| compound | symmetry | case | functional | remark | calculated energy band gap [eV] | experimental value |
|---|---|---|---|---|---|---|
| LaAuZn2Si | #44 | (010) surface, 12.7 Å film | WC | - | 0.00 | - |
| Sc4PtCu2Ga | #166 | (10-10) surface, 6.6 Å film | rev-vdW-DF2 | - | 0.00 | - |
| chalcopyrite ZnSnN2 | #122 | - | HSE06 hybrid DFT | - | 1.23 | - |
| Zr6N5 | C2/m | (110) surface, 4.6 Å film | HISS | - | 0.00 | - |
| Pb5S2SeTe2 | Imm2 | (010) surface, 12.4 Å film | HSEsol | - | 1.53 | - |
| low-cristobalite AlPO4 | #20 | - | HSE06@PBE | - | 7.49 | AlPO4 (phase not stated): optical gap 8.1 eV |
| Rh5Ni | - | (110) film, about 8 Å thick ({100} on the underlying cubic axes), with Pt for the outermost Ni | HSE06 hybrid DFT | - | 0.00 | - |
| BaCaSrFeO6 | #82 | - | DFT (PBEsol) | - | 0.00 | - |
| ThNI | #129 | sheet, 3 layers | HSE06+D3(BJ) | - | 3.78 | - |
| ZrTiV3Ir | #160 | - | HSE06 hybrid DFT | - | 0.00 | - |
| Ag5BiTe6 | #12 | (010) surface, 12.4 Å film | r2SCAN+SOC | - | 0.00 | - |
| Y2Se3 | #167 | - | GLLB-SC | - | 3.77 | - |
| ScCu5 | #216 | - | HSE06 hybrid DFT | - | 0.00 | - |
| Ti2RhNiSb2 | R3m | (11-20) surface, 8.4 Å film | HSE06 hybrid DFT | doubtful | 0.38 | - |
| Zr2TaGe6 | #21 | - | HISS | - | 0.00 | - |
| TiGeTe4 | Cmc21 | - | HSE06+D3(BJ) | - | 0.73 | - |
| Ta4Mo5 | I4/mmm | (110) surface, 20.3 Å film | HSE06 hybrid DFT | - | 0.00 | - |
| Nb8Pd | I4/mmm | - | BEEF-vdW | - | 0.00 | - |
| CsKO8BrCl | #160 | - | MN12-SX | - | 6.19 | - |
| SrY2F8 | #5 | - | DFT (PBEsol) | - | 6.70 | - |
| KNaTaNbO6 | #47 | - | HSE06 hybrid DFT | - | 3.22 | - |
| Mg2HfGa5 | I4/mmm | - | HSE06 hybrid DFT | - | 0.00 | - |
| Au2ZnAt4 | #121 | (101) surface, 5.7 Å film | r2SCAN meta-GGA | - | 2.46 | - |
| AgP3O8 | #12 | (110) surface, 8.2 Å film | DFT-LDA | - | 3.14 | - |